DFT results

NaCa2LaTi4O12 [P-42m], -0.8% biaxial strain in the (100) plane by rev-vdW-DF2 -> computed band gap 1.87 eV
Hf3VS8 [P-3m1], -2% biaxial strain in the (0001) plane by rVV10 -> volume 21.0 A^3/atom
CsCl-type SiRu [Pm-3m, no. 221] by optB88-vdW -> formation energy from the elements -0.48 eV atom⁻¹ [observed: SiRu (phase not stated): formation enthalpy -84.098 kJ/mol]
monoclinic La-V-Mo compound LaVMo2 [P2/m, no. 10] by GGA-PBEsol -> bulk modulus K 87 GPa
monoclinic magnesium zinc oxide MgZn5O6 [Cm, no. 8], +2.4% biaxial (001) strain at constant perpendicular cell length by vdW-DF-cx -> directional harmonic mean hole mass ⟨1/m_h*⟩⁻¹ 0.578 m₀, strain energy per atom 12.61 meV/atom, average in-plane normal stress (+ tensile, − compressive) 6.648 GPa
PbHg3SeTe3 [P4/mmm], at 6 GPa by GGA-PBEsol -> a 5.897 Å, cell parameter along the c axis 5.814 Å, crystal density 10.44 g/cm³, mean nearest-neighbour distance 2.907 Å, min. Se–1NN distance 2.907 Å, longest center-to-vertex distance in the Se coordination polyhedron 2.948 Å
trigonal aluminum indium gallium oxide AlInGa2O6 [P-3m1, no. 164] by r²SCAN -> θ_D^el 561.4 K
hexagonal Hf-Nb-Al compound Hf3Nb2Al3 [P6_3/mcm, no. 193], at the lattice parameters of Ti3Nb2Al3 by GGA-PBEsol -> near-Fermi-level density of states (DOS, window half-width ≈ 0.4 eV) 0.679 states/eV per atom